[LDA (VWN)] CsRbAu2H6 (I-4m2) (remark: doubtful: it includes the strain energy of another functional's geometry): enthalpy of mixing ΔH_mix from the I4/mmm end members CsAuH₃ and RbAuH₃ = 5.958 meV/atom